Simulation summary

Q: What does HSE12s give for triclinic C9H6FNO3Se (P-1, triclinic)?
A: The calculated band-gap energy is 3.9 eV.